Calculated properties

We ran transition-state theory on RPBE//r²SCAN+rVV10 on the etch step (*NH)SiF(CH3)2 + HF(g) → *NH2 + SiF2(CH3)2(g) (HF breaking the last Si-N back bond) on low-cristobalite SiO2(101) carrying 4.9 single silanol (≡Si–OH) sites per nm² (simulation cell of 1.63 nm²) (remark: r2SCAN+rVV10 missed its lab check on barriers) and found that its log10 of the elementary-step rate per free surface site in s⁻¹ from the gas at p = 1 Torr and T = 25 °C is -5.8, its log10 of the elementary-step rate per free surface site in s⁻¹ from the gas at p = 1 Torr and T = 250 °C is -2.2 and its log10 of the elementary-step rate per free surface site in s⁻¹ from the gas at p = 1 Torr and T = 600 °C is -0.1.
When the etch step CH2F2(g) → CH2F (on 1 As) + F (on 1 Ga) (CH2F2 breaking its C-F bond) on pristine GaAs(110) (simulation cell of 1.35 nm²) is calculated with transition-state theory on HSE06-D3(BJ)//r²SCAN+rVV10 (remark: not checked against measurements), the log10 of the elementary-step rate per free surface site in s⁻¹ from the gas at p = 1 Torr and T = 25 °C is -10.6, the log10 of the elementary-step rate per free surface site in s⁻¹ from the gas at p = 1 Torr and T = 250 °C is -5.3, the log10 of the elementary-step rate per free surface site in s⁻¹ from the gas at p = 1 Torr and T = 600 °C is -2.2, the common logarithm of the rate coefficient in s⁻¹ for crossing the barrier from the adsorbed state at 25 °C is -4.9, the common logarithm of the rate coefficient in s⁻¹ for crossing the barrier from the adsorbed state at 250 °C is 2.3 and the common logarithm of the rate coefficient in s⁻¹ for crossing the barrier from the adsorbed state at 600 °C is 6.1.
When the etch step (*Ge)Si(OH)3 + HCl(g) → *GeH + SiCl(OH)3(g) (HCl breaking the last Si-Ge back bond) on hydrogen-terminated germanium (111) with one Ge-H bond per top-layer atom (simulation cell of 1.25 nm²) is calculated with transition-state theory on RPBE//r²SCAN+rVV10 (remark: r2SCAN+rVV10 missed its lab check on barriers), the log10 of the elementary-step rate per free surface site in s⁻¹ from the gas at p = 1 Torr and T = 25 °C is -20.5, the log10 of the elementary-step rate per free surface site in s⁻¹ from the gas at p = 1 Torr and T = 250 °C is -11.1 and the log10 of the elementary-step rate per free surface site in s⁻¹ from the gas at p = 1 Torr and T = 600 °C is -6.0.
When the reaction N-SiCl3* + NH2 → N-SiCl2(NH2)* + Cl (ligand's substitution by a radical; following N-H* + SiCl4 → N-SiCl3* + HCl; the grafted Si is bonded to one NH of the surface) on β-Si3N4(0001) with mixed NH2 (6.0 per nm²) and NH (6.0 per nm²) termination (A = 1.50 nm² per surface cell) is calculated with transition-state theory on HSE06-D3(BJ)//r²SCAN+rVV10 (remark: not checked against measurements; its electronic state is in doubt), the common logarithm of the barrier-crossing frequency per free site, in s⁻¹, from the gas at 1 Torr and 100 °C is -0.2, the common logarithm of the barrier-crossing frequency per free site, in s⁻¹, from the gas at 1 Torr and 200 °C is 0.2, the common logarithm of the barrier-crossing frequency per free site, in s⁻¹, from the gas at 1 Torr and 300 °C is 0.6, the common logarithm of the barrier-crossing frequency per free site, in s⁻¹, from the gas at 1 Torr and 400 °C is 0.9, the log10 kIS→TS (k in s⁻¹, IS = start of the path) at 100 °C is 5.8 and the log10 kIS→TS (k in s⁻¹, IS = start of the path) at 200 °C is 7.0.
When the etch step (*Si)3Si(CH3) + H2O(g) → (*Si)2Si(CH3)(OH) + *SiH (H2O breaking the Si-Si back bond) on hydrogen-terminated silicon (111) with one Si-H bond per top-layer atom (simulation cell of 1.15 nm²) is calculated with transition-state theory on HSE06-D3(BJ)//r²SCAN+rVV10 (remark: r2SCAN+rVV10 missed its lab check on barriers), the log10 of the elementary-step rate per free surface site in s⁻¹ from the gas at p = 1 Torr and T = 25 °C is -32.1, the log10 of the elementary-step rate per free surface site in s⁻¹ from the gas at p = 1 Torr and T = 250 °C is -17.5, the log10 of the elementary-step rate per free surface site in s⁻¹ from the gas at p = 1 Torr and T = 600 °C is -9.6 and the common logarithm of the rate coefficient in s⁻¹ for crossing the barrier from the adsorbed state at 25 °C is -26.3.
We ran transition-state theory on r²SCAN+rVV10 on the reaction O-H* + InCp → O-In* + CpH (first ligand exchange) on OH-terminated amorphous InGaZnO4 (6.9 OH nm⁻²) (in-plane supercell area of 1.16 nm²) (remark: this method missed its lab check on barriers; a higher saddle may lie on the way; one patch of a glass that a learned potential made) and found that its common logarithm of the reaction rate in s⁻¹ per open site under 1 Torr of reactant gas at 300 °C is 4.3, its common logarithm of the reaction rate in s⁻¹ per open site under 1 Torr of reactant gas at 400 °C is 3.9, its common logarithm of the rate coefficient in s⁻¹ for reaction from the adsorbed state at T = 100 °C is 4.2, its common logarithm of the rate coefficient in s⁻¹ for reaction from the adsorbed state at T = 200 °C is 6.1, its common logarithm of the rate coefficient in s⁻¹ for reaction from the adsorbed state at T = 300 °C is 7.4 and its common logarithm of the rate coefficient in s⁻¹ for reaction from the adsorbed state at T = 400 °C is 8.2.
We ran transition-state theory on RPBE//r²SCAN+rVV10 on the reaction H(g) + CH3* → CH4(g) (abstraction by a radical) at a surface Si atom on 4H-SiC(11-20) with all other sites capped by H (neighbouring C capped by H, 1.07 nm² simulation cell) (remark: r2SCAN+rVV10 missed its lab check on barriers) and found that its common logarithm of the barrier-crossing frequency per free site, in s⁻¹, from the gas at 1 Torr and 1100 °C is 2.5, its common logarithm of the barrier-crossing frequency per free site, in s⁻¹, from the gas at 1 Torr and 1350 °C is 2.9 and its common logarithm of the barrier-crossing frequency per free site, in s⁻¹, from the gas at 1 Torr and 1600 °C is 3.3.
When the reaction O-H* + AlMe2Cl → O-AlMe2* + HCl (first ligand exchange) on hydroxylated Al2O3(0001) of the α phase, with 15.3 bridging OH groups per nm² (in-plane supercell area of 1.37 nm²) is calculated with transition-state theory on rev-vdW-DF2//r²SCAN+rVV10 (remark: r2SCAN+rVV10 missed its lab check on barriers; a lower path may exist; the products lie above the transition state; the saddle may be that of another motion), the common logarithm of the reaction rate in s⁻¹ per open site under 1 Torr of reactant gas at 400 °C is 4.1, the common logarithm of the rate coefficient in s⁻¹ for reaction from the adsorbed state at T = 100 °C is -2.1, the common logarithm of the rate coefficient in s⁻¹ for reaction from the adsorbed state at T = 200 °C is 1.3, the common logarithm of the rate coefficient in s⁻¹ for reaction from the adsorbed state at T = 300 °C is 3.5 and the common logarithm of the rate coefficient in s⁻¹ for reaction from the adsorbed state at T = 400 °C is 5.0.
We ran transition-state theory on HSE06-D3(BJ)//r²SCAN+rVV10 on the reaction NH3(g) → NH2* + H* (dissociative adsorption) at two bonded surface atoms (bare C and bare C) on otherwise hydrogen-terminated diamond(110) (A = 1.07 nm² per surface cell) (remark: r2SCAN+rVV10 missed its lab check on barriers) and found that its common logarithm of the barrier-crossing frequency per free site, in s⁻¹, from the gas at 1 Torr and 700 °C is -3.5, its common logarithm of the barrier-crossing frequency per free site, in s⁻¹, from the gas at 1 Torr and 900 °C is -2.5 and its common logarithm of the barrier-crossing frequency per free site, in s⁻¹, from the gas at 1 Torr and 1100 °C is -1.8.